{"formula": "cubic AgCl6Cs2Sb", "xc": "HSE06, corrected for spin-orbit coupling", "calculated bandgap [eV]": 2.2}
{"formula": "BH4K", "sg": "#137", "xc": "MS2", "calculated bandgap [eV]": 6.7}